Au at the Ga position (Au(Ga)) in β-Ga₂O₃ [C2/m] (on the Ga site with 6 O neighbours at a mean 2.00 Å, net spin 1 μB at charge -1 and 0 μB at charge -2) was studied in HSE06 + one-dimensional multiphonon theory (remark: it has rearranged away from the named sites; a lower electronic state was found; one vibration describes it poorly; the host also self-traps holes; other routes probably dominate; such values missed their lab check badly, and real capture can be far faster), where its direct multiphonon hole capture cross-section at 300 K, charge state -2 equals 1.2e-24 cm², its direct multiphonon hole capture cross-section at 450 K, charge state -2 equals 1.2e-23 cm² and its hole trapping coefficient at 300 K via direct multiphonon emission, trap charge state -2 prior to capture equals 7.2e-18 cm³/s. Within HISS + one-dimensional multiphonon theory with HSE06 coupling, the vacancy-Mo pair (V(In)–Mo(In)) in cubic In₂O₃ (on the In site with 6 O neighbours at a mean 2.19 Å and the In site with 6 O neighbours at a mean 2.19 Å, net spin 1 μB at charge +3 and 0 μB at charge +2) (remark: one charge is never the lowest (negative U); a lower electronic state was found; other routes probably dominate; such values missed their lab check badly, and real capture can be far faster) is found to have a direct multiphonon-emission cross section for conduction-band electron capture at 300 K, q = +3 of 3.7e-15 cm². Sb at the Zr position (Sb(Zr)) in m-O₂Zr (net spin 1 μB at charge 0 and 0 μB at charge -1) was studied in DD-r2SCAN + one-dimensional multiphonon theory with HSE06 coupling (remark: one charge is never the lowest (negative U); such values missed their lab check badly, and real capture can be far faster), where its direct multiphonon-emission cross section for conduction-band electron capture at 300 K, q = 0 equals 1e-19 cm². Within HSE06 + one-dimensional multiphonon theory, Co at the Ge position (Co(Ge)) in rutile GeO₂ [P4₂/mnm] (net spin 2 μB at charge -1 and 3 μB at charge -2, in a metastable form at charge -1) (remark: a lower electronic state was found; other routes probably dominate; such values missed their lab check badly, and real capture can be far faster) is found to have a direct multiphonon-emission cross section for conduction-band electron capture at 300 K, q = -1 of 1.5e-21 cm², a direct multiphonon-emission cross section for conduction-band electron capture at 150 K, q = -1 of 6.9e-22 cm², a direct multiphonon-emission cross section for conduction-band electron capture at 450 K, q = -1 of 1.8e-21 cm², a direct multiphonon rate coefficient for electron capture at T = 300 K into the defect with initial charge q = -1 of 3.3e-14 cm³/s and an apparent activation energy for thermally activated electron capture, from σn(T) near 300 K, capture at charge -1 of 0.02 eV. The N-C pair (Nᵢ–Cᵢ) in c-Si (net spin 1 μB at charge 0 and 0 μB at charge -1) was studied in HISS + one-dimensional multiphonon theory with HSE06 coupling (remark: other routes probably dominate; such values missed their lab check badly, and real capture can be far faster), where its direct multiphonon-emission cross section for conduction-band electron capture at 300 K, q = 0 equals 1.5e-15 cm². Within DD-r2SCAN + one-dimensional multiphonon theory with HSE06 coupling, the H-vacancy pair (Hᵢ–V(N)) in beta-N₄Si₃ (on the N site with 3 Si neighbours at a mean 1.73 Å, net spin 0 μB at charge 0 and 1 μB at charge -1, in a metastable form at charge -1) (remark: one charge is never the lowest (negative U); such values missed their lab check badly, and real capture can be far faster) is found to have a direct multiphonon-emission cross section for conduction-band electron capture at 300 K, q = 0 of 1.8e-17 cm². Within DD-r2SCAN + one-dimensional multiphonon theory with HSE06 coupling, the vacancy-Be pair (V(As)–Be(Ga)) in zinc-blende AsGa [F-43m] (net spin 0 μB at charge +2 and 1 μB at charge +1) (remark: one charge is never the lowest (negative U); such values missed their lab check badly, and real capture can be far faster) is found to have a direct multiphonon hole capture cross-section at 300 K, charge state +1 of 2.3e-16 cm². The H-Mg pair (Hᵢ–Mg(Al)) in w-AlN (net spin 0 μB at charge 0 and 1 μB at charge -1, in a metastable form at charge -1) was studied in HSE06 + one-dimensional multiphonon theory (remark: one charge is never the lowest (negative U); one vibration describes it poorly; other routes probably dominate; such values missed their lab check badly, and real capture can be far faster), where its direct multiphonon hole capture cross-section at 300 K, charge state -1 equals 1e-17 cm², its direct multiphonon hole capture cross-section at 150 K, charge state -1 equals 1.4e-17 cm², its direct multiphonon hole capture cross-section at 450 K, charge state -1 equals 1.4e-17 cm², its hole trapping coefficient at 300 K via direct multiphonon emission, trap charge state -1 prior to capture equals 9.5e-11 cm³/s and its Ea of the hole-capture cross-section σp(T) around 300 K (initial charge state q = -1) equals 0.01 eV. Y at the Ti position (Y(Ti)) in anatase O₂Ti (net spin 1 μB at charge 0 and 0 μB at charge -1) was studied in r2SCAN + one-dimensional multiphonon theory with HSE06 coupling (remark: the same atoms are lower as another defect; the host also self-traps holes; from an extrapolated curve; such values missed their lab check badly, and real capture can be far faster), where its direct multiphonon hole capture cross-section at 300 K, charge state -1 equals 2.4e-16 cm². B at the Si position (B(Si)) in beta-CSi (net spin 1 μB at charge 0 and 0 μB at charge -1) was studied in HISS + one-dimensional multiphonon theory with HSE06 coupling (remark: the carrier changes its orbital on the way; from an extrapolated curve; near or past the s-wave limit, so it only shows fast capture; such values missed their lab check badly, and real capture can be far faster), where its direct multiphonon hole capture cross-section at 300 K, charge state -1 equals 7.2e-13 cm². Within HISS + one-dimensional multiphonon theory with HSE06 coupling, the H-N pair (Hᵢ–N(C)) in C [Fd-3m] (net spin 1 μB at charge +1 and 0 μB at charge 0) (remark: such values missed their lab check badly, and real capture can be far faster) is found to have a direct multiphonon hole capture cross-section at 300 K, charge state 0 of 1.3e-16 cm². La on Hf's site next to interstitial Cu in monoclinic HfO2 [P21/c] (net spin 1 μB at charge -1 and 0 μB at charge -2) was studied in DD-r2SCAN + one-dimensional multiphonon theory with HSE06 coupling (remark: one charge is never the lowest (negative U); from an extrapolated curve; such values missed their lab check badly, and real capture can be far faster), where its direct multiphonon-emission cross section for conduction-band electron capture at 300 K, q = -1 equals 2.2e-16 cm².